Calculated properties

* regular Si-O bond in the near-interface region of SiO₂ on the polar surfaces of Al₀.₂₅Ga₀.₇₅N, 1.6 Å into the amorphous SiO2 from interface 1, the metal face, (0001), of Al0.25Ga0.75N against SiO2, total charge 0, reaction: Si-O + HF → Si-F + H-O: r2SCAN + harmonic transition-state theory (remark: one path at one site in one model; may include a change elsewhere in the stack; only H's modes are counted, with one too many at the saddle; no tunnelling; not checked against measurements) kinetic isotope effect on the forward rate, hydrogen over deuterium (at 125 °C) 0.6, kinetic isotope effect on the forward rate, hydrogen over deuterium (at 400 °C) 0.8, kinetic isotope effect on the reverse rate, hydrogen over deuterium (at 125 °C) 1.4, kinetic isotope effect on the reverse rate, hydrogen over deuterium (at 400 °C) 1.2
* the aqueous cleavage of the Zn-Te bond of Zn(OH)(H2O)2-TeH (a cluster model of ZnTe) by OH⁻, 3 further explicit waters, etchant at 1 mol/L, hydrolysis: ωB97M-V/C-PCM//B3LYP-D4 (remark: this method missed its lab check; includes the metal's uptake of water; the metal may hold too few waters) Gibbs energy of the reactant complex relative to the separated reactants (25 °C) -48.9 kJ/mol, Gibbs energy of the transition state relative to the separated reactants (Zn-O forms and Zn-Te breaks, 25 °C) -3.9 kJ/mol, Gibbs energy of the product complex relative to the separated reactants (25 °C) -12.0 kJ/mol
* a free-standing (001) film of 6 cation layers cut from antipolar orthorhombic (Pbca) HfO2, indexed on a 10.0 × 5.2 × 5.0 Å cell, bare, doped with 2 Al for Hf and 1 O vacancy per 52 Å² cell, dopants in the second cation layer: r2SCAN+rVV10 (remark: not checked against measurements; includes a move of the O vacancy to the surface) mean change on doping in the bond vectors of cation layer 1 (counted from the face near the dopants) 0.62 Å, mean change on doping in the bond vectors of cation layer 2 (counted from the face near the dopants) 0.62 Å, mean change on doping in the bond vectors of cation layer 3 (counted from the face near the dopants) 0.14 Å, mean change on doping in the bond vectors of cation layer 4 (counted from the face near the dopants) 0.02 Å, mean change on doping in the bond vectors of cation layer 5 (counted from the face near the dopants) 0.01 Å, mean change on doping in the bond vectors of cation layer 6 (counted from the face near the dopants) 0.01 Å
* aqueous-phase Si–O bond cleavage of Si(NH₂)₃–OSiH₃ (silicon oxynitride cluster) by HF alongside HCl, associative mechanism, 3 additional explicit waters, preformed etchant complex at 1 mol/L: ωB97M-V/C-PCM//B3LYP-D4 (remark: this method missed its lab check) Gibbs energy of the fourth transition state relative to the separated reactants (H transfer, 25 °C) -69.3 kJ/mol, Gibbs energy of the fourth intermediate relative to the separated reactants (adduct, 25 °C) -68.8 kJ/mol, Gibbs energy of the product complex relative to the separated reactants (25 °C) -151.5 kJ/mol
* free-standing (011) slab of polar orthorhombic (Pca21) Hf₀.₅Zr₀.₅O₂ with 8 cation layers, polar axis along c, alternating Hf and Zr planes, 1 H₂O adsorbed per 37 Å² surface cell on each side: r2SCAN on r2SCAN+rVV10 geometries (remark: the same calculation in r2SCAN+rVV10 missed its lab check; includes the effect of the field from its faces' net charge; the bare film is only metastable; it may have no barrier to the lower form; only metastable) energy change from the bare film (per H2O taken up, negative if favorable) -1.926 eV
* the aqueous cleavage of the Hf-O bond of HfF3-OSi(OH)3 (a cluster model of a silicate of Hf) by HF with H3O⁺, 3 further explicit waters, etchant at 1 mol/L, its parts already together, a second alternative to the lowest path found, a path on which the metal first binds the new group: r2SCAN-D4/SMD//B3LYP-D4 (remark: this method missed its lab check; the metal has fewer neighbors than in many solids, so may react far more easily than its film; the metal may hold too few waters; ωB97M-V's barriers on metals are below measured ones; forms with a further bridge, which can be much lower, were left out) Gibbs energy barrier at 25 °C (largest rise from the reactants or any minimum reached first) 33.4 kJ/mol
* Mo-doped ZnO (P63mc, 1.39% of Zn sites substituted, 5.9×10²⁰ cm⁻³), ordered doping, neutral 3m-symmetry centers, lattice parameters constrained to undoped r2SCAN values, excluding spin-orbit coupling: LAK on r2SCAN geometries (remark: not checked against measurements) band velocity relative to the undoped band's (corrected for the array's band folding, at the Fermi surface) 0.98, spectral weight kept by the unfolded band (at the Fermi surface) 96 %, share of the band on Mo (at the Fermi surface) 0.9 %, share of the band on the replaced atom before doping (at the Fermi surface) 0.6 %
* complex of one oxygen vacancy and 2 fluorine atoms near the interface of HfO₂ on Ge(001), a-HfO₂, 0.4 Å from interface 1 = upper Ge(001) surface in contact with HfO₂: hybrid DFT (HSE06) (remark: one site in one model; includes a wider rearrangement of the stack; not checked against measurements) binding energy (positive if bound) relative to 2 separate atoms of interstitial F 3.4 Å into the amorphous HfO2 (Fermi level at the VBM of Ge) 4.94 eV, binding energy (positive if bound) relative to 2 separate atoms of interstitial F 3.4 Å into the amorphous HfO2 (Fermi level at mid-gap of Ge) 4.28 eV, binding energy (positive if bound) relative to 2 separate atoms of interstitial F 3.4 Å into the amorphous HfO2 (Fermi level at the CBM of Ge) 3.61 eV
* (111) surface of TiN with a full oxygen overlayer where the next nitrogen layer would lie and hydrogen on every third oxygen atom, N atom (in C8H27HfN4; bonded to H, 2 C and Hf; donating an H bond to O; one of 3 alike) of reacted Hf(NMe2)4 (turned into C8H27HfN4 (with H3 from the slab, on O)), adsorption density 0.62 nm⁻²: r2SCAN ΔSCF on r2SCAN+rVV10 geometries (remark: not checked against measurements; an idealized termination; other products may be lower; the hole is probably overscreened in this small cell) core-level N 1s binding-energy shift (relative to N bonded to 2 C and Hf in gaseous Hf(NMe2)4, after adding the adsorbate-free surface's work function) 1.50 eV, final-state (screening) part of the N 1s shift (relative to N bonded to 2 C and Hf in gaseous Hf(NMe2)4, after adding the adsorbate-free surface's work function) -1.27 eV
* rock-salt MgO co-substituted on the Mg site by 1 Al and 1 Li in 16 formula units, most favorable arrangement found, cell and ions relaxed, space group I4/mmm, referred to pseudo-cubic axes a ≤ b ≤ c: r2SCAN+rVV10 (remark: not checked against measurements) lattice constant a 4.162 Å, lattice constant b 4.162 Å, lattice constant c 4.174 Å, volume per formula unit 18.07 Å³
* SiC (#216), sheared along [001] on (110), cell otherwise free to relax: DFT (r2SCAN) distance between the Si-C neighbours that the load stretches most (at 0% shear strain) 1.886 Å, distance between the Si-C neighbours that the load stretches most (at 1.4% shear strain) 1.894 Å, distance between the Si-C neighbours that the load stretches most (at 3.5% shear strain) 1.907 Å, distance between the Si-C neighbours that the load stretches most (at 7% shear strain) 1.933 Å, distance between the Si-C neighbours that the load stretches most (at 10.5% shear strain) 1.961 Å, distance between the Si-C neighbours that the load stretches most (at 14% shear strain) 1.995 Å
* Rh (#225), cleavage along a (111) plane doped with W at Rh sites, 4.0 W atoms/nm² (1 per 4 primitive in-plane cells), charge-neutral supercell, cleavage plane between atomic layers 2.19 Å apart, W in the crystal prior to cleavage: DFT (r2SCAN) (remark: r2SCAN probably overstates the clean faces' magnetism) Bader charge of W 1.14 e, shortest W-Rh distance 2.671 Å, expansion normal to the sheet 0.06 Å
* reaction HI* + O* → OH* + I* on Al/Cu-terminated θ-CuAl2(101): harmonic transition-state theory on r2SCAN+rVV10//rev-vdW-DF2 (remark: the same calculation in rev-vdW-DF2 missed its lab check on barriers) log10 of the forward rate constant in s⁻¹ (200 °C, per site at unit coverages) 11.1, log10 of the forward rate constant in s⁻¹ (300 °C, per site at unit coverages) 11.2, log10 of the forward rate constant in s⁻¹ (400 °C, per site at unit coverages) 11.3, log10 of the backward rate constant in s⁻¹ (300 °C, per site at unit coverages) 1.3
* non-crystalline In–Ga–Zn oxide with [In]:[Ga]:[Zn] = 3:1:1, Ga atom (bonded to 4 O; 3.75 Å from the defect) at an O vacancy (charge +2; the missing O was bonded to 3 In; nearest metals In at 2.2 Å, In at 2.5 Å, In at 3.1 Å, Ga at 3.5 Å and In at 3.5 Å): HSE06 on r2SCAN geometries (remark: such values missed their lab check; a learned potential made the glass) quadrupole coupling C_Q of ⁷¹Ga 28.9 MHz
* reaction H2* + I* → HI* + H* on Si-terminated ZrSi2(021) (axes c < a < b): harmonic transition-state theory on optB88-vdW//rev-vdW-DF2 (remark: the same calculation in rev-vdW-DF2 missed its lab check on barriers) log10 of the forward rate constant in s⁻¹ (200 °C, per site at unit coverages) -1.5, log10 of the forward rate constant in s⁻¹ (300 °C, per site at unit coverages) 0.9, log10 of the forward rate constant in s⁻¹ (400 °C, per site at unit coverages) 2.6, log10 of the backward rate constant in s⁻¹ (300 °C, per site at unit coverages) 8.7
* additional N atom in a-Al₆₀Ti₄₀, ensemble average over cells: r2SCAN on a learned potential's geometries (remark: a learned potential made the glass) mean hop length along the easiest endless path 1.3 Å
* TiN(001)/a-Al₂O₃/TiN(001) MIM structure with 5.2 added oxygen atoms per nm², added Si atom (bonded to 5 O at 1.71 to 1.84 Å; 2.2 Å into the amorphous Al2O3 from the electrode's outer plane) at Si on Al's site (2.2 Å into the amorphous Al2O3 from the electrode's outer plane) in a stack: DFT (r2SCAN) (remark: one small model of the interface; the stack has a lower, rebuilt form) Bader charge of Si (ground state) 3.28 e, gain of electrons on the atom with a core hole (in the bands within about 1 eV of the Fermi level) 0.03
* non-crystalline In–Ga–Zn oxide with [In]:[Ga]:[Zn] = 1:2:1, O atom (bonded to 2 Ga and 1 Zn; to 3 Ga and 1 Zn without the defect; 1.68 Å from the defect) at an O vacancy with two H 2.2 and 4.7 Å away (charge +2; as one H on metal and a hydroxyl; the missing O was bonded to 2 In, 1 Ga and 1 Zn; the metals nearest to the vacant site are Zn at 2.0 Å, Ga at 2.1 Å, In at 2.5 Å, In at 2.9 Å and Ga at 3.2 Å): DFT (r2SCAN) (remark: such values missed their lab check; a learned potential made the glass) quadrupole coupling C_Q of ¹⁷O 5.86 MHz, field-gradient asymmetry η 0.65
* rhombohedral YOF (R-3m), interstitial Pd: DD-RSH-CAM (remark: a lower state may be missing; less sure for a partly filled d or f shell; the host's gap may be too wide; this method missed its lab check) transition level above valence band (+2/+1) 3.03 eV, transition level below conduction band (+2/+1) 5.49 eV, transition level above valence band (+1/0) 4.77 eV, transition level below conduction band (+1/0) 3.76 eV, transition level above valence band (0/-2) 7.01 eV, transition level below conduction band (0/-2) 1.51 eV
* bare bixbyite In2O3(111), Cl atom (bonded to 2 In of the surface) of reacted HfCl4 (split into Cl3Hf (on In and O) and Cl (on In)), coverage 0.56 per nm²: r2SCAN ΔSCF on r2SCAN+rVV10 geometries (remark: its lab check passed, but had no case like this; other products may be lower) core-level Cl 2p3/2 binding energy (from the vacuum level of the adsorbate-free surface, calibrated to one measured line) 203.32 eV
* Al(N(CH₃)₂)Cl(ad) dissociation to AlCl(ad) + N(CH₃)₂(ad) over NiAl(100) with Al termination: RPBE//rev-vdW-DF2 (remark: this method puts whole depositions too far uphill) reaction energy (each species adsorbed separately) -0.30 eV
* a free-standing (-111) film of 6 cation layers cut from monoclinic (P21/c) Hf0.5Zr0.5O2, Hf and Zr in alternate planes, 2×1 cell, bare, doped with 2 La for Hf and 1 O vacancy per 88 Å² cell, dopants in the outermost cation layer: r2SCAN+rVV10 (remark: not checked against measurements) mean effective coordination number of La 5.45, mean bond length of La 2.375 Å, mean Bader charge of La 2.15 e, shortest distance from La to La 3.85 Å, shortest distance from La to O vacancy 2.04 Å, mean change in the bond vectors far from the dopants 0.01 Å
* AlN in the flat-layer P6_3/mmc-type hexagonal structure (planarity imposed), with Ca on 16.7% and Ge on 16.7% of cation sites, fully relaxed Al₃₂Ca₈Ge₈N₄₈ supercell, one special quasi-random structure: HSE06 on r2SCAN+rVV10 geometries (remark: this method missed its lab check) computed band gap (counting any defect levels) 2.58 eV
* bare (010) surface of NiSi (space group Pnma, b < a and b < c), N atom (bonded to 2 C and Sn, and to Ni of the surface; one of 2 alike) of intact adsorbed Sn(NMe2)4, adsorption density 0.44 nm⁻²: r2SCAN on r2SCAN+rVV10 geometries (remark: the thin slab distorts; the surface is metastable, as it has a lower form; at best metastable, as a reacted form is lower) Bader charge of N (ground state) -1.18 e, Bader charge of N (with the core hole, counting its charge) -1.17 e, adsorbate's gain of Bader electrons with the core hole (which overstates the charge transfer) 0.65, range of the initial-state N 1s shifts over the like atoms (highest less lowest) 0.17 eV
* freestanding ZrO₂ membrane with (001) faces and 6 cation layers, derived from the tetragonal P42/nmc polymorph, clean slab, indexed to a 3.6 × 3.6 × 5.2 Å bulk cell: LDA on r2SCAN+rVV10 geometries (remark: not checked against measurements; it may have no barrier to the lower form; only metastable) surface energy (mean of both faces) 1.66 J/m², energy relative to the bulk monoclinic (P21/c) phase 502.1 meV per cation, magnitude of the difference between its faces' vacuum levels 0.00 eV
* β-Si₃N₄, Hᵢ–V_Si center, net spin moment: 0 μB for charge -1, 1 μB for charge -2, metastable defect configuration for charge -2: DD-r2SCAN (remark: a lower electronic state was found; one charge is never the lowest (negative U); one vibration describes it poorly; such values missed their lab check) Huang Rhys factor (charge -1, from the geometry of charge -2) 27, effective phonon energy (charge -1, along the -1/-2 configuration coordinate) 91 meV, Huang Rhys factor (charge -2, from the geometry of charge -1) 96, effective phonon energy (charge -2, along the -1/-2 configuration coordinate) 34 meV
* gas-phase oxidative addition MoHCp(CO)2 + SiH2Cl2 → MoH(SiH2Cl)CpCl(CO)2: ωB97X-D3(BJ) reaction entropy at 298 K and 1 bar -180.7 J/(mol K), zero-point contribution to the reaction enthalpy 6.5 kJ/mol
* rutile SnO2 (P42/mnm), Si on Sn's site, charge 0, D2h symmetry, local vibrational mode: the 2nd highest of 3, mostly of atoms other than the defect's Si, in a phonon gap: RPBE at r2SCAN's lattice (remark: its lab check passed, but had no case like this; may lie within the host's longitudinal optical band) harmonic wavenumber 410 cm-1
* the reaction Co(CH2CCH2)(CO)* → Co(CO)* + CH2CCH2* on Co(0001): rev-vdW-DF2 (remark: this method puts whole depositions too far uphill; a ligand is bound by another atom than usual; the program warned about an electronic state) reaction energy (each species adsorbed separately) 0.64 eV
* bare W(110) slab, N atom (bonded to N and O, and to 2 W of the surface) of intact adsorbed N2O, adsorption density 0.88 nm⁻²: r2SCAN on r2SCAN+rVV10 geometries (remark: at best metastable, as a reacted form is lower) Bader charge of N (ground state) -0.30 e, Bader charge of N (with the core hole, counting its charge) -0.48 e, adsorbate's gain of Bader electrons with the core hole (which overstates the charge transfer) 0.88
* diamond(111), with one H on each top C atom, ordered monolayer of the alkene C8H8 (C-H* + R-CH=CH2 → C-CH2CH2R*, R = phenyl), 5.21 molecules per nm², 2 per cell: optB88-vdW on rev-vdW-DF2 geometries (remark: not checked against measurements) reaction energy per molecule (from the uncoated surface and the gas, negative if favourable) -0.37 eV
* TaN(001)/a-HfO₂/TaN(001) MIM structure with 4.8 added oxygen atoms per nm², Ta atom (bonded to 1 O at 2.07 Å, 5 N at 2.16 to 2.33 Å and 1 Ta at 2.84 Å; bonded to the added O; 1.7 Å into the electrode from the electrode's outer plane) at interstitial O (3.2 Å into the electrode from the electrode's outer plane) in a stack: LAK ΔSCF on r2SCAN geometries (remark: atoms' shifts narrowly missed their lab check; one small model of the interface; the stack has a lower, rebuilt form; includes a wider rearrangement of the stack) difference of the Ta 4f binding energy from that of gaseous TaF5 (the solid's counted from the Fermi level, and the gas's from the vacuum level) -12.05 eV, core-level Ta 4f binding-energy shift (relative to the mean line inside the electrode without the defect) -0.27 eV